Sr₂BiF₂, (101) slab, thickness ≈ 8 Å, indices referred to the ordered cell, H substituted for the outermost F
functional: HSE06
calculated VBM–CBM gap: 0.00 eV

tetragonal ReGaSi in P4/nmm, Sn on the Ga site, 1 in every 16 substituted
functional: PBEsol
calculated HOMO-LUMO energy gap ΔEHL: 0.000 eV

TiMnIrSn in F-43m, (110) surface, 6.5 Å film
functional: PBEsol
net magnetic moment μ: 0.60 μ_B/atom

cubic PuRu in Pm3̄m, (110) surface plane, 9.4 Å thin film
functional: PBEsol+SOC
remark: doubtful
E_vac − EF: 3.27 eV

orthorhombic ScHfAg in Pnma, (110) surface plane, 8.5 Å thin film
functional: WC
electronic density of states near the Fermi level (within about 0.2 eV): 1.009 states/eV per atom

Ti₂NbGe₆, (001) slab, t_film ≈ 14 Å, surface ∥ parent {0001}_hex, Zr replacing the outermost Ti
functional: PBEsol
E_vac − EF: 3.61 eV

cubic V₇Pt in Im3̄m, Pd on the Pt site, 1 in every 4 substituted
functional: r2SCAN
electronic density of states near the Fermi level (within about 0.4 eV): 1.147 states/eV per atom

orthorhombic AgNi₂GaF₈ in Cmmm, neutral Ni-site vacancy, 24-atom host supercell, chemical potentials taken from the elemental phases
functional: r2SCAN
formation energy E_f: 3.33 eV

tetragonal Pt₂Cu₃ in P4₂/m
functional: optPBE-vdW
remark: doubtful: it includes the strain energy of another functional's geometry
E_f: -0.09 eV/atom

rhombohedral ordered Ta₀.₅Nb₀.₅C in R3̄m, neutral Ta-on-Nb antisite, 32-site supercell
functional: LAK
electronic density of states near the Fermi level (within about 0.4 eV): 0.319 states/eV per atom

cubic Pd₂P in Fm3̄m, Zn on the Pd site, 1 in every 16 substituted
functional: PBEsol
electronic density of states near the Fermi level (within about 0.4 eV): 0.587 states/eV per atom

trigonal YSc₂S₃ in P3̄m1, (112̄0) surface plane, 5.6 Å thin film
functional: HSE12s
calculated VBM–CBM gap: 0.00 eV